Simulation summary

At the DFT-HSE06 level, Ta 4f7/2 in Ta-W compound TaW3 in Fm-3m, No. 225 shows a core-level binding energy referenced to the Fermi level of 21.70 eV.
At the DFT-HSE06 level, Bi 4f7/2 in indium bismuthide in P4/nmm, No. 129 shows a core-level binding energy referenced to the Fermi level of 155.20 eV.
At the DFT-r2SCAN level, Na 1s in sodium neodymium protactinium telluride (Na3Nd2PaTe6) in C2/m, No. 12 (reference: sodium, in space group 229) shows a core-level binding energy referenced to the Fermi level of 1072.99 eV, a ΔBE of 1.19 eV, an initial-state contribution to the binding energy shift of -0.09 eV and a final-state part of the XPS binding energy shift of 1.28 eV.
At the DFT-HSE06 level, Sc 2p3/2 in scandium monogermanide in Cmcm, No. 63 shows a core-level binding energy referenced to the Fermi level of 398.21 eV.
According to DFT-r2SCAN, Y 3d in rocksalt yttrium phosphide in Fm-3m, No. 225 (reference: yttrium, in space group 194) has a core-level binding energy referenced to the Fermi level of 156.11 eV, a ΔBE of 0.31 eV, an initial-state contribution to the binding energy shift of -0.48 eV and a final-state part of the XPS binding energy shift of 0.79 eV.
According to DFT-HSE06, Sb 3d5/2 in niobium antimonide (Nb5Sb4) in I4/m, No. 87 has a core-level binding energy referenced to the Fermi level of 524.89 eV.
At the DFT-r2SCAN level, As 3d in tantalum arsenide (Ta5As4) in I4/m, No. 87 (reference: arsenic, in space group 166) shows a core-level binding energy referenced to the Fermi level of 40.56 eV, a ΔBE of -1.14 eV, an initial-state contribution to the binding energy shift of -1.16 eV and a final-state part of the XPS binding energy shift of 0.02 eV.
At the DFT-r2SCAN level, Co 2p in Co-Al compound Co2Al9 in P21/c, No. 14 (reference: CoTe2, in space group 164) shows a core-level binding energy referenced to the Fermi level of 778.48 eV, a ΔBE of 0.42 eV, an initial-state contribution to the binding energy shift of 0.37 eV and a final-state part of the XPS binding energy shift of 0.05 eV.
According to DFT-r2SCAN, the Au 4f core level of Nb3Au2 in I4/mmm (reference: gold, in space group 225) has a core-level binding energy referenced to the Fermi level of 84.63 eV, a ΔBE of 0.63 eV, an initial-state contribution to the binding energy shift of 0.73 eV and a final-state part of the XPS binding energy shift of -0.09 eV.
At the DFT-r2SCAN level, Y 3d in yttrium gold silicide (YAuSi) in P63/mmc, No. 194 (reference: yttrium, in space group 194) shows a core-level binding energy referenced to the Fermi level of 156.51 eV, a ΔBE of 0.71 eV, an initial-state contribution to the binding energy shift of 0.43 eV and a final-state part of the XPS binding energy shift of 0.28 eV.
At the DFT-r2SCAN level, Ti 2p in titanium tantalum nitride (Ti7TaN8) in Fm-3m, No. 225 (reference: titanium, in space group 194) shows a core-level binding energy referenced to the Fermi level of 454.77 eV, a ΔBE of 0.97 eV, an initial-state contribution to the binding energy shift of 1.08 eV and a final-state part of the XPS binding energy shift of -0.11 eV.
According to DFT-HSE06, Sc 2p3/2 in B2 ScAl in Pm-3m, No. 221 has a core-level binding energy referenced to the Fermi level of 397.98 eV.
According to DFT-r2SCAN, Zr 3d in Zr-Cu-Zn compound ZrCu2Zn20 in Fd-3m, No. 227 (reference: zirconium, in space group 194) has a core-level binding energy referenced to the Fermi level of 178.95 eV, a ΔBE of 0.15 eV, an initial-state contribution to the binding energy shift of 0.18 eV and a final-state part of the XPS binding energy shift of -0.03 eV.
According to DFT-r2SCAN, O 1s in calcium indium oxide (Ca6In2O) in Fm-3m, No. 225 (reference: IrO2, in space group 136) has a core-level binding energy referenced to the Fermi level of 530.66 eV, a ΔBE of 0.66 eV, an initial-state contribution to the binding energy shift of -0.14 eV and a final-state part of the XPS binding energy shift of 0.81 eV.
At the DFT-r2SCAN level, Zr 3d in Zr-Fe-In compound Zr4Fe2In5 in P2/m, No. 10 (reference: zirconium, in space group 194) shows a core-level binding energy referenced to the Fermi level of 178.97 eV, a ΔBE of 0.17 eV, an initial-state contribution to the binding energy shift of 0.12 eV and a final-state part of the XPS binding energy shift of 0.06 eV.
At the DFT-HSE06 level, Nb 3d5/2 in WC-type niobium nitride (remark: The crystal has few states at the Fermi level, so the lifted electron may raise that level in the supercell, and the energy with it. In r2SCAN such crystals' lines lay up to 0.8 eV above those with the electron taken out) shows a core-level binding energy referenced to the Fermi level of 202.85 eV.
At the DFT-r2SCAN level, the Pt 4f core level of Pt2Si3 in P63/mmc (reference: platinum, in space group 225) shows a core-level binding energy referenced to the Fermi level of 73.15 eV, a ΔBE of 2.08 eV, an initial-state contribution to the binding energy shift of 1.30 eV and a final-state part of the XPS binding energy shift of 0.78 eV.
According to DFT-HSE06, the Ba 3d5/2 core level of cubic perovskite BaNbO3 in Pm-3m has a core-level binding energy referenced to the Fermi level of 776.40 eV.
At the DFT-r2SCAN level, C 1s in anti-CdCl2-type diyttrium carbide (reference: graphite, in space group 194) shows a core-level binding energy referenced to the Fermi level of 281.20 eV, a ΔBE of -3.20 eV, an initial-state contribution to the binding energy shift of -1.80 eV and a final-state part of the XPS binding energy shift of -1.40 eV.
At the DFT-r2SCAN level, the V 2p core level of V2AlC MAX phase in P63/mmc (reference: vanadium, in space group 229) shows a core-level binding energy referenced to the Fermi level of 512.92 eV, a ΔBE of 0.82 eV, an initial-state contribution to the binding energy shift of 0.81 eV and a final-state part of the XPS binding energy shift of 0.01 eV.
According to DFT-r2SCAN, W 4f in C40 WAl2 (reference: tungsten, in space group 229) has a core-level binding energy referenced to the Fermi level of 30.31 eV, a ΔBE of -1.09 eV, an initial-state contribution to the binding energy shift of -0.79 eV and a final-state part of the XPS binding energy shift of -0.29 eV.
According to DFT-HSE06, In 3d5/2 in Sc-Zn-In compound ScZnIn2 in P4/mmm, No. 123 has a core-level binding energy referenced to the Fermi level of 441.27 eV.
According to DFT-r2SCAN, the N 1s core level of Ti3NbN4 in Pm-3m (reference: TiN, in space group 225) has a core-level binding energy referenced to the Fermi level of 397.38 eV, a ΔBE of 0.21 eV, an initial-state contribution to the binding energy shift of 0.27 eV and a final-state part of the XPS binding energy shift of -0.06 eV.
According to DFT-HSE06, the Al 2p3/2 core level of AlTa3N4 in Pm-3m has a core-level binding energy referenced to the Fermi level of 74.91 eV.
At the DFT-r2SCAN level, the Ge 3d core level of SnGe7 in P-43m (reference: germanium, in space group 227) shows a core-level binding energy referenced to the Fermi level of 29.34 eV, a ΔBE of -0.02 eV, an initial-state contribution to the binding energy shift of 0.16 eV and a final-state part of the XPS binding energy shift of -0.18 eV.
According to DFT-r2SCAN, Pd 3d in palladium platinum antimonide (Pd23Pt6Sb) in I4/mmm, No. 139 (reference: palladium, in space group 225) has a core-level binding energy referenced to the Fermi level of 335.29 eV, a ΔBE of 0.21 eV, an initial-state contribution to the binding energy shift of 0.08 eV and a final-state part of the XPS binding energy shift of 0.13 eV.
According to DFT-r2SCAN, Pd 3d in Sc-Pd-Al compound Sc6Pd5Al in Cmmm, No. 65 (reference: palladium, in space group 225) has a core-level binding energy referenced to the Fermi level of 336.70 eV, a ΔBE of 1.62 eV, an initial-state contribution to the binding energy shift of 1.08 eV and a final-state part of the XPS binding energy shift of 0.54 eV.
At the DFT-r2SCAN level, N 1s in titanium tantalum nitride (Ti3TaN4) in Pm-3m, No. 221 (reference: TiN, in space group 225) shows a core-level binding energy referenced to the Fermi level of 397.57 eV, a ΔBE of 0.40 eV, an initial-state contribution to the binding energy shift of 0.39 eV and a final-state part of the XPS binding energy shift of 0.00 eV.
At the DFT-r2SCAN level, the Sr 3d core level of Sr7Nb6O21 in R-3 (reference: strontium, in space group 225) shows a core-level binding energy referenced to the Fermi level of 134.28 eV, a ΔBE of 0.08 eV, an initial-state contribution to the binding energy shift of -1.20 eV and a final-state part of the XPS binding energy shift of 1.28 eV.
According to DFT-r2SCAN, the Si 2p core level of BaPtSi in P213 (reference: silicon, in space group 227) has a core-level binding energy referenced to the Fermi level of 98.52 eV, a ΔBE of -0.27 eV, an initial-state contribution to the binding energy shift of 0.15 eV and a final-state part of the XPS binding energy shift of -0.42 eV.
According to DFT-HSE06, B 1s in Y2B3C2 in Cmmm, No. 65 has a core-level binding energy referenced to the Fermi level of 187.74 eV.
According to DFT-r2SCAN, O 1s in titanium oxide (Ti6O) in P-31c, No. 163 (reference: IrO2, in space group 136) has a core-level binding energy referenced to the Fermi level of 531.87 eV, a ΔBE of 1.87 eV, an initial-state contribution to the binding energy shift of 1.25 eV and a final-state part of the XPS binding energy shift of 0.61 eV.